rVV10 gives TaRu₃Al₂ [P4/mmm] a density of states within about 0.2 eV of the Fermi energy of 0.364 states/eV per atom.
r²SCAN+rVV10 predicts that the (001) surface of Sc2Ti2Sn2N [I4/mmm] (22.1 Å film) has an electron work function of 3.64 eV.
rev-vdW-DF2 gives Hf substituting for Ta (next to 8 Ta) in Ta7Mo [C2/m] (1 in 28) (remark: doubtful: it includes the strain energy of another functional's geometry) a substitution energy of 0.38 eV.
rVV10 predicts that a 2D sheet of Nb₂Sn₃S₁₀ [C2/m] (1-layer) has a VBM depth below vacuum of 6.09 eV.